Simulation summary

r²SCAN+rVV10 run on OH-terminated amorphous InGaZnO₄ (6.9 OH nm⁻²), surface Ga atom (bonded to 4 O, and to N of the adsorbate; 0.8 Å below the adsorbate-free surface's top heavy atom) beside intact adsorbed Hf(NMe2)4, surface coverage 0.86 nm⁻² (remark: one small patch, and a learned potential made the glass; the surface is metastable, as it has a lower form) finished: minimum Ga–O bond length = 1.86 Å, distance from Ga to its farthest bonded O neighbor = 2.00 Å, distance from surface Ga to the bonded N atom of the adsorbate = 1.99 Å